First-principles data

gaseous ReS, name: rhenium monosulfide; B2GP-PLYP-D3(BJ)//ωB97X-D3(BJ) (remark: not checked against measurements; includes a large, rough spin-orbit shift); anion vertical detachment energy: 2.08 eV
Si dangling bond (backed by three Si) with added H near the interface of HfO2/SiO2 on Si(001) (model 2), 0.8 Å into the silicon from its upper (001) interface with SiO2 (interface 1); HSE06 (remark: one site in one model; a lower structure may be missing; this method missed its lab check); E_bind of H (isolated-atom reference, positive = stable against loss of the atom), same charge 0 with and without the atom: 3.45 eV; hydrogen binding energy referenced to the free atom for a Fermi level at the silicon valence band edge (positive when bound): 3.40 eV; energy gained on binding a free hydrogen atom when the Fermi level lies at silicon mid-gap: 3.45 eV; binding energy referenced to a single H atom in vacuum (n-type limit with EF at the Si CBM, positive for exothermic binding): 3.13 eV
CF2O(ads) → CFO(ads) + F(ads) on the Ir(111) surface; RPBE//rev-vdW-DF2; transition-state energy relative to the gas-phase reactant: 0.47 eV
amorphous WO3 with 4.1 OH per nm² (a model of tungsten's native oxide), HfCl4 adsorbed on a full inhibitor layer of (dimethylamino)trimethylsilane (bound by SiMe3(NMe2) + H* → SiC3H9* + C2H7N; 2.7 per nm²), less one molecule per cell,, 1.46 nm² cell, gas at 10 Pa; transition-state theory on ωB97M-V//r2SCAN+rVV10 (remark: not checked against measurements; one patch of a glass that a learned potential made; with estimated vibrations); log10(equilibrium coverage) of the molecularly adsorbed species at 250 °C, as a fraction of sites and with reactions neglected: -1.9
reaction Ru(Cp)* + O* → Ru* + cyclo[CH(O)CHCHCHCH]* on Ru(0001); r2SCAN+rVV10//rev-vdW-DF2 (remark: this method puts whole depositions too far uphill); reaction energy for separately adsorbed reactants and products: 1.56 eV
clean Cu(111), reaction FC6H4NH2 → C6H5FN* + H* (by C-H scission), 0.88 nm² periodic slab model; RPBE//r2SCAN+rVV10 (remark: not checked against measurements); E(adsorbed products) − E(separated reactants): 1.25 eV
gas-phase dissociation RhCp(C2H4)(CO)⁺ → RhCp(C2H4) + CO⁺; ωB97M-V//ωB97X-D3(BJ) (remark: not checked against measurements); energy of dissociation at 0 K: 9.11 eV
gas-phase reaction GaMe2(NiPr2) → GaMe2(NHiPr) + propene; r2SCAN-D4//PBE0-D3(BJ) (remark: not checked against measurements); reaction enthalpy at 298 K: 61.0 kJ/mol
gas-phase dissociative ionization e⁻ + C6H5Cl → C6H4Cl⁺ (SMILES Clc1[c]cccc1) + H + 2 e⁻, parent molecule: chlorobenzene; r2SCAN-D4//ωB97X-D3(BJ); thermodynamic threshold (T = 0 K): 13.33 eV
NH2- and NH-covered beta-phase Si3N4(0001) (6.0 and 6.0 per nm², respectively), Mo atom (in F4H3MoN2; bonded to 4 F and N, and to N of the surface) of the adsorbed product of the step N-MoF5* + N2H4 → N-MoF4(NHNH2)* + HF (earlier: MoF6 binds at N-H and loses F as HF), coverage = 0.67/nm2; r2SCAN on r2SCAN+rVV10 geometries (remark: the product may have lower forms); ground-state Bader charge of Mo: 2.70 e
a-Al2O3 (7.2 OH/nm²), HfCl4 adsorbed on a full inhibitor layer of acetic acid (bound by AcOH + OH* → C2H3O2* + H2O; 5.4 per nm²), less one molecule per cell,, 1.11 nm² periodic slab model; HSE06-D3(BJ)//r2SCAN+rVV10 (remark: not checked against measurements; includes a rearrangement of the surface; one patch of a glass that a learned potential made; the reference layer relaxed to a lower form; the slab has a lower form); molecular ΔE_ads (negative for binding): -1.80 eV
pseudomorphic Ag on Ru(0001); r2SCAN+rVV10 (remark: this method missed its lab check on wetting); film growth energy per atom for ML 1 with unstrained bulk metal as the reference (negative sign = wetting): -0.25 eV; ΔE per atom for adding monolayer 2 from unstrained bulk metal: 0.06 eV; ΔE per atom for adding monolayer 3 from unstrained bulk metal: 0.12 eV; Δγ = (EML/sub − E_sub − N E_bulk)/A: -0.65 J m-2; energy released per atom on forming the first monolayer from free gas-phase atoms (positive if exothermic): 3.43 eV; energy per atom to bury the first monolayer beneath the top substrate layer: 1.35 eV
surface decomposition of CH3C(C)CH2* to CH2C(C)CH2* + H* on the Al termination of Al3Ta(110); harmonic transition-state theory on r2SCAN+rVV10//rev-vdW-DF2 (remark: the same calculation in rev-vdW-DF2 missed its lab check on barriers); log10 of the rate constant of the forward reaction in s⁻¹ at 200 °C: -1.3; log10 of the rate constant of the forward reaction in s⁻¹ at 300 °C: 1.2; log10 of the rate constant of the forward reaction in s⁻¹ at 400 °C: 3.0; log10 of the site-normalized backward rate constant in s⁻¹ at unit coverages, 300 °C: 5.1
gas-phase reaction Zr(NMe2)4(thf) → Zr(NMe2)4 + THF, thf: tetrahydrofuran; PBE0-D3(BJ); Zr-O bond length to the leaving ligand in the reactant: 2.491 Å; sum of Wiberg-Mayer bond orders to the leaving ligand: 0.18; relaxed force constant of the breaking bond: 40 N/m; Bader fragment charge of the leaving ligand before dissociation: 0.01 e; electronic dissociation energy to unrelaxed fragments: 81 kJ/mol
SiICH3 on Si-terminated Mo5Si3(110); RPBE//rev-vdW-DF2 (remark: the same calculation in rev-vdW-DF2 missed its lab check); formation energy (gas-phase reference states: CH4, SiH4, HI, H2): -0.78 eV
gaseous GaMe(NH2), name: amido(methyl)gallium; ωB97M-V without VV10//ωB97X-D3(BJ) (remark: not checked against measurements); mean electronic polarisability at zero frequency: 9.01 Å³
gas-phase reaction WCl5 + C6H5OH → W(OC6H5)Cl4 + HCl, second reactant: a molecular model of a phenolic hydroxyl; surface modeled: an oxidised carbon mask, or a resist; ωB97M-V//ωB97X-D3(BJ); Eckart tunneling correction factor for the highest transition state at 100 °C: 1.3; Eckart tunneling correction factor for the highest transition state at 200 °C: 1.2; Eckart tunneling correction factor for the highest transition state at 300 °C: 1.1; Eckart tunneling correction factor for the highest transition state at 400 °C: 1.1
the gas-phase dissociation WO2(NMe2)2⁺ → WO(NMe2)2 + O⁺; ωB97M-V//ωB97X-D3(BJ) (remark: not checked against measurements); energy of dissociation at 0 K: 12.59 eV
clean Co(0001), reaction MoCl3* → MoCl2* + Cl* (further dissociation; following MoCl5 → MoCl4* + Cl* and then MoCl4* → MoCl3* + Cl*; the grafted Mo is bonded to five Co of the surface), 0.84 nm² simulation cell; r2SCAN+rVV10 (remark: the initial surface has a lower form; the reference surface isn't in its lowest form); change in the calculated reaction energy on including ZPE: -0.01 eV
bare W(100), one impact of a neutral 25 eV He atom, incident along the normal, on a line that passes 1.27 Å from W at the top and 1.01 Å from W 1.5 Å below the top, slab at 0 K, at the moment of the greatest force on the projectile; r2SCAN (remark: not checked against measurements; one trajectory, not a mean); potential energy with respect to the substrate at rest and the projectile at infinite separation: 23.83 eV
gaseous SnMe2(OH)2, name: dihydroxodimethyltin; B2GP-PLYP-D3(BJ)//ωB97X-D3(BJ) (remark: not checked against measurements); VIE: 10.23 eV; adiabatic ionisation energy: 9.59 eV; adiabatic electron affinity EA_ad: 0.00 eV; anion vertical detachment energy: 1.54 eV
4H-SiC (space group P63mc), Bi on C's site, 4H polytype, hexagonal (h) C site, charge +1, no free-carrier scattering, 1e20 defects/cm³; r2SCAN + T-matrix and Boltzmann transport (remark: this method missed its lab check on dopants that give free carriers; the defect's scattering is probably a little low); average rate of phonon scattering by defects at 2 THz from bond-stiffness changes alone: 0.11 ns⁻¹; average rate of phonon scattering by defects at 3 THz from bond-stiffness changes alone: 0.56 ns⁻¹; average rate of phonon scattering by defects at 4 THz from bond-stiffness changes alone: 2.0 ns⁻¹; average rate of phonon scattering by defects at 6 THz from bond-stiffness changes alone: 17 ns⁻¹; average rate of phonon scattering by defects at 8 THz from bond-stiffness changes alone: 190 ns⁻¹; average rate of phonon scattering by defects at 12 THz from bond-stiffness changes alone: 99 ns⁻¹
aluminum-doped ZrO2, antipolar orthorhombic phase (Pbca), 6.25% of cation sites doped, 1.56% of oxygen sites vacant as compensation, Zr30Al2O63 SQS supercell, one configuration, matched to the polar phase's (111) plane at +3% biaxial strain, own lowest-energy orientation; r2SCAN+rVV10; cell volume per cation: 34.67 Å³; mean biaxial stress (tension positive): 8.9 GPa
2H-tungsten(IV) sulfide (space group #194), point defect Si_W; DD-RSH-CAM; charge-state transition level (0/-) referenced to the VBM: 0.38 eV; charge-state transition level (0/-) under the CBM: 1.23 eV; charge-state transition level (-/2-) referenced to the VBM: 0.86 eV; charge-state transition level (-/2-) under the CBM: 0.76 eV
Co native oxide surface model: wurtzite CoO(0001), 5.7 OH/nm², all bridging, reaction MoCl5 → MoCl5* (between the inhibitors) at a full inhibitor layer of acetic acid (bound by AcOH + OH* → C2H3O2* + H2O; 5.7 per nm²), less one molecule per cell,, at a gas pressure of 10 Pa, in a 1.40 nm² simulation cell; transition-state theory on optB88-vdW//r2SCAN+rVV10 (remark: not checked against measurements; from a constrained structure, not a true saddle; its electronic state is in doubt; the top may be a constrained point on the way into the layer; this method nearly closes the oxide's gap; with estimated vibrations); common logarithm of the forward reaction rate coefficient (per second, from the adsorbed state) at 400 °C: 9.6
Pca2₁ Hf0.5Zr0.5O2 with 12.5% Sc on cation sites, compensated by vacancies on 3.12% of O sites, fully relaxed, single Hf14Zr14Sc4O62 SQS; r2SCAN+rVV10; effective coordination number (ECN) of O: 3.4; average bond length lav of O: 2.133 Å
Pca2₁ HfO2 with 3.12% Mg on cation sites, compensated by vacancies on 1.56% of O sites, (111) film, biaxial strain ε = -1%, one quasi-random cation arrangement in a Hf31MgO63 cell; r2SCAN+rVV10 (remark: not checked against measurements); a lattice parameter: 5.201 Å; b: 5.003 Å; cell parameter c: 5.036 Å
the gas-phase ion-pair formation e⁻ + CuF(OH) → CuF⁺ + OH⁻ + e⁻; CCSD(T)//ωB97X-D3(BJ) (remark: not checked against measurements); thermodynamic threshold (T = 0 K): 11.56 eV
amorphous HfO2 with 6.7 OH per nm², reaction OH* + PhPO3H2 → C6H6O3P* + H2O (with further changes of bonds; PhPO3H2 = phenylphosphonic acid), 1.19 nm² cell; r2SCAN+rVV10 (remark: one patch of a glass that a learned potential made); H–O separation at the saddle point for the bond that forms: 1.16 Å; Hf–O separation at the saddle point for the bond that forms: 2.12 Å; dTS(O–H) of the bond cleaved in the reaction: 1.25 Å; dTS(Hf–O) of the bond cleaved in the reaction: 2.20 Å; lower bound on ν_imag of the transition state: 65 cm-1
Rh4Pb5 (space group Fmmm), r2SCAN structure, axes a < b < c; r2SCAN with spin–orbit coupling + Boltzmann transport with a constant mean free path (remark: the same calculation in r2SCAN missed its lab check; a component's sign depends on the scattering that is assumed); low-field ordinary Hall constant at 295 K for a field applied along the a direction (positive if hole-like): 8.08 ×10⁻¹⁰ m³/C; normal Hall coefficient at 295 K (low field along b, negative for n-type conduction): 1.04 ×10⁻¹⁰ m³/C; ordinary weak-field Hall coefficient at 295 K with the field along the c axis (negative for electron-like carriers): 5.33 ×10⁻¹⁰ m³/C; directionally averaged low-field Hall coefficient R0 at T = 295 K: 4.82 ×10⁻¹⁰ m³/C
molecular O2 trapped interstitially in an amorphous In/Ga/Zn oxide, In:Ga:Zn = 2:3:1, void-adjacent site whose q = 0 configuration is triplet O2 with neither O metal-bound; HSE06 (remark: a learned potential made the glass; not checked against measurements, and a related check on crystals missed; one site in one model; includes a lasting rearrangement of the glass); charge-state transition level (0/-) under the CBM: 0.64 eV; charge-state transition level (-/2-) under the CBM: 0.67 eV
substitutional titanium defect (Ti_In) near the interface of bixbyite In2O3(001) capped with amorphous Al2O3, in the bixbyite In2O3 region, d = 3.7 Å from interface 1; TASK (remark: one site in one model; shallow levels aren't counted); charge state stable throughout the bixbyite In2O3 bandgap: 1 e